1. alpha-Al₂O₃, pair made of a Si substitutional on Al and a Ge substitutional on Al, charge +1, spin 1/2, about C1 symmetry, nucleus: O with 3 Al at 1.84 to 1.94 Å and 1 Ge at 2.14 Å, 2.14 Å from the atom with the most spin: r²SCAN on HSE06 geometries (remark: this charge is never the stable one; in a test radical the isotropic part was over 25% off the all-electron value) ¹⁷O hyperfine coupling (Axx + Ayy + Azz)/3 -73.6 MHz, anisotropic ¹⁷O hyperfine coupling constant b (A∥ = a + 2b) -12.9 MHz
2. monoclinic ZrO2 (P21/c), Au on Zr's site, charge +2, spin 1/2, about C1 symmetry, nucleus: O with 1 Au at 2.07 Å and 3 Zr at 2.25 to 2.61 Å, 2.56 Å from the atom with the most spin: HSE ¹⁷O hyperfine coupling (Axx + Ayy + Azz)/3 -11.5 MHz, anisotropic ¹⁷O hyperfine coupling constant b (A∥ = a + 2b) -9.68 MHz, ¹⁷O CQ -8.26 MHz, asymmetry parameter η 0.20, Voronoi atomic spin population ρ 0.057 electrons, net s-electron spin within the atom's projector augmented-wave sphere 0.002 electrons
3. monoclinic HfO₂, pair made of a N substitutional on O and a Ca substitutional on Hf, charge +2, spin 1/2, on the O site with 3 Hf at a mean 2.08 Å, about C1 symmetry, nucleus: O with 1 N at 1.36 Å, 2 Hf at 2.12 to 2.40 Å and 1 Ca at 2.29 Å, 1.36 Å from the atom with the most spin: DD-PBE0 on HSE06 geometries ¹⁷O hyperfine coupling (Axx + Ayy + Azz)/3 -12.8 MHz, anisotropic ¹⁷O hyperfine coupling constant b (A∥ = a + 2b) -22.8 MHz, ¹⁷O CQ -11.1 MHz, Voronoi atomic spin population ρ 0.121 electrons
4. HfZrO₄ (hafnium zirconium oxide) (Pc), pair made of the O vacancy and a La substitutional on Hf, polar orthorhombic phase, Hf and Zr in alternate (001) planes, charge 0, spin 1/2, on the O site with 2 Hf and 1 Zr at a mean 2.11 Å, about C1 symmetry, nucleus: O with 2 Hf at 2.08 to 2.33 Å and 2 Zr at 2.17 to 2.23 Å, 2.23 Å from the atom with the most spin: DD-PBE0 on HSE06 geometries ¹⁷O hyperfine coupling (Axx + Ayy + Azz)/3 -13.9 MHz, anisotropic ¹⁷O hyperfine coupling constant b (A∥ = a + 2b) -4.85 MHz, Voronoi atomic spin population ρ 0.078 electrons